Compound, Symmetry, Functional, Result
Rb₃NaB₂O₆, "P3̄m1, #164", hybrid DFT (HSE06), calculated lowest direct bandgap 1.96 eV
InZnY₂, "Fm3̄m, #225", DFT (r2SCAN), unscreened free-carrier plasma energy ħω_p 3.42 eV; energy of the lowest plasmon mode 12.56 eV; solar absorptivity of the opaque material 45 %; luminous transmittance of a 10 nm thick film 21 %; avg. Im ε_inter for λ from 800 to 2500 nm 23